DFT results

| formula | case | theory | remark | C_Q(¹¹⁵In) [MHz] | electric field gradient asymmetry parameter |
|---|---|---|---|---|---|
| melt-quenched amorphous InGaZnO4 (quench rate 270 K/ps) | In atom (bonded to 4 O; to 5 O without the defect; 3.97 Å from the defect) at an O vacancy holding two H (charge +2; as one H on metal and a hydroxyl; the missing O was bonded to 2 Ga and 1 Zn; nearest metals Ga at 1.8 Å, Zn at 1.9 Å, Ga at 2.4 Å, In at 2.8 Å and Zn at 3.6 Å) | DFT-r2SCAN | such values missed their lab check, which had only other elements; a learned potential made the glass; includes a lasting rearrangement of the glass | -276 | 0.81 |